Computed values

Task: estimate the DD-PBE0 on HSE06 geometries result for the silicon-vacancy pair (Si_B–V_B) in cubic BN (spin-3/2 center with charge +1, near-Cs symmetry).
Answer: net spin on all the B atoms -0.03 electrons, net spin on all the N atoms 3.03 electrons and net spin on all the Si atoms 0.00 electrons

Q: What does HSE06 give for the boron-sodium pair (B_Mg–Na_Mg) in B1 MgO (spin-1/2 center with charge -1, near-Cs symmetry)?
A: The net spin on all the B atoms is 0.65 electrons, the net spin on all the Mg atoms is 0.06 electrons, the net spin on all the Na atoms is 0.01 electrons and the net spin on all the O atoms is 0.29 electrons.